Simulation summary

rev-vdW-DF2//r²SCAN+rVV10 predicts that the removal of one surface atom as GeH(g) on Ge(111):H (one H atop each top-layer Ge atom) at an added H coverage of 1.6 per nm² (cell area 1.25 nm²) (remark: not checked against measurements; a rebuilt layer, which a real surface needn't reach; an upper bound) has a ΔE_removal at the most favorable site found, with any ligands drawn from the surface of 4.81 eV. r²SCAN+rVV10 predicts that the removal of one surface atom as SiI2(g) on initially bare Si(100), with buckled dimers (p(2×2)), after adsorbing 1.7 I per nm² (1.18 nm² cell) (remark: not checked against measurements; an upper bound) has a ΔE_removal at the most favorable site found, with any ligands drawn from the surface of 5.72 eV. RPBE//r²SCAN+rVV10 gives the removal of one surface atom as CCl4(g) on 4H-SiC(000-1):H (1 ML H on the top C layer) after substitution of 12.2 H nm⁻² by Cl (cell area 0.98 nm²) (remark: not checked against measurements; a rebuilt layer, which a real surface needn't reach; an upper bound; on the hexagonally stacked one of this polytype's two terraces) a ΔE_removal at the most favorable site found, with any ligands drawn from the surface of 6.44 eV. rev-vdW-DF2//r²SCAN+rVV10 gives the removal of one surface atom as IrF4(g) on Ir(100) surface carrying 6.8 adsorbed fluorine atoms per nm², with no termination before adsorption (cell area 1.18 nm²) (remark: not checked against measurements; an upper bound) a ΔE_removal at the most favorable site found, with any ligands drawn from the surface of 5.39 eV. HSE06//r²SCAN+rVV10 predicts that the removal of one surface atom as ZrBr4(g) on hydroxylated monoclinic ZrO2(001), with 7.5 bridging OH per nm², after replacing 7.5 OH per nm² by Br (cell area 1.07 nm²) (remark: not checked against measurements; an upper bound) has a ΔE_removal at the most favorable site found, with any ligands drawn from the surface of 1.97 eV. r²SCAN+rVV10 gives the removal of one surface atom as NO(g) on cubic TaN(100), initially unterminated, after 2.6 N/nm² were exchanged for 2 O each (cell area 0.77 nm²) (remark: not checked against measurements; a rebuilt layer, which a real surface needn't reach; an upper bound; r2SCAN+rVV10's magnetism here may be an artefact; the starting surface has a lower form) a ΔE_removal at the most favorable site found, with any ligands drawn from the surface of 8.20 eV. r²SCAN+rVV10 gives the removal of one surface atom as GaF3(g) on GaN(0001) surface precovered with 3/4 ML NH2 and 1/4 ML NH3 atop Ga, with 7.6 HF per nm² then adsorbed (cell area 1.05 nm²) (remark: not checked against measurements; an upper bound; the polar slab has an unscreened field) a ΔE_removal at the most favorable site found, with any ligands drawn from the surface of 7.83 eV. rev-vdW-DF2//r²SCAN+rVV10 gives the removal of one surface atom as AlF3(g) on F-substituted α-Al2O3(1-102) (initially bare, 8.2 O replaced per nm², 2 F per replaced O) (cell area 1.22 nm²) (remark: not checked against measurements; a rebuilt layer, which a real surface needn't reach; an upper bound) a ΔE_removal at the most favorable site found, with any ligands drawn from the surface of 3.46 eV.